With ωB97X-D3(BJ), we obtain for the gas-phase oxidative addition CuCp + CH3OH → CuH(CH3O)Cp (remark: a species has a lower, rearranged form) an O–H distance in the product (broken bond) of 2.45 angstrom, a MBO(O···H) for the cleaved bond in the product of 0.05, a length of the newly formed Cu–O bond in the product of 1.78 angstrom, a MBO(Cu–O) for the new bond in the product of 0.87, a length of the newly formed Cu–H bond in the product of 1.44 angstrom and a MBO(Cu–H) for the new bond in the product of 0.79.